Computed values

## WTaFeMnSr2Ba2O12 (Cc, #9)
r2SCAN results
volume per atom: 13 Å^3/atom

## CoMn3Sb5 (P63/mmc, #194)
r²SCAN+rVV10 results
net magnetic moment μ: 1.4 μB per atom

## InZn4P5 (Pnma, #62)
r²SCAN+rVV10 results
volume per atom: 20 Å^3/atom

## SiTeSe (P-1)
r²SCAN+rVV10 results
net magnetic moment μ: 0.0 μB per atom

## tetradymite (Bi2Te2S) (R-3m)
G₀W₀@HSE06 with spin-orbit coupling results
E_inv (G0W0, negative for inverted bands): -0.17 eV
classification margin from one-shot GW: 0.17 eV
lasting inversion energy from one-shot GW: -0.17 eV

## MnCo3O4 (Pmn21, #31)
r²SCAN+U results
crystallographic density Dx: 5.04 g/cm3

## MoRbO2 (R-3m, #166)
r²SCAN+U results
volume per atom: 15 Å^3/atom

## Sn5In2V3 (C2/m, #12)
r2SCAN results
net magnetic moment μ: 0.0 μB per atom